Simulation summary

Calculations on VSn2 in P6422 with PBE yield an electronic density of states near the Fermi level (within about 0.2 eV) of 0.675 states/eV per atom, a spin polarization ratio near the Fermi energy of 24.46 % and a largest atomic spin magnetic moment of 0.654 μ_B.
Calculations on TaCrC2 in P-6m2 with r2SCAN+rVV10 yield an electronic density of states near the Fermi level (within about 0.2 eV) of 0.644 states/eV per atom and an average electron speed at the Fermi level of 3.628 10⁵ m/s.
With r²SCAN, we obtain for Bi2MgPb in P4/mmm an electronic density of states near the Fermi level (within about 0.2 eV) of 0.470 states/eV per atom and an average electron speed at the Fermi level of 9.572 10⁵ m/s.
With LDA, we obtain for AsNb4P3 in Cm ((001) biaxial strain, ε = +3%) (remark: doubtful) an electronic density of states near the Fermi level (within about 0.2 eV) of 0.167 states/eV per atom.
With PBEsol, we obtain for Ge2PdRu5Si in Amm2 (at 3 GPa) an electronic density of states near the Fermi level (within about 0.2 eV) of 0.838 states/eV per atom.
Calculations on MoN2Ti in R-3m (at the lattice parameters of ZrTiN2) with PBE yield an electronic density of states near the Fermi level (within about 0.2 eV) of 0.645 states/eV per atom and an average electron speed at the Fermi level of 4.687 10⁵ m/s.
Calculations on CV2 in P-3m1 ((0001) biaxial strain, ε = +2.25%) with PBE yield an electronic density of states near the Fermi level (within about 0.2 eV) of 0.627 states/eV per atom, an average electron speed at the Fermi level of 2.096 10⁵ m/s, an E_strained − E_unstrained of 16.92 meV/atom and a direction-averaged in-plane stress σ_ip (positive for tension) of 10.65 GPa.
Calculations on Fe5Mo3 in Im-3m ((111) biaxial strain, ε = +3.6%) with PBE yield an electronic density of states near the Fermi level (within about 0.2 eV) of 1.095 states/eV per atom, a spin polarization ratio near the Fermi energy of 41.20 %, a largest atomic spin magnetic moment of 2.577 μ_B, an E_strained − E_unstrained of 34.81 meV/atom and a direction-averaged in-plane stress σ_ip (positive for tension) of 11.34 GPa.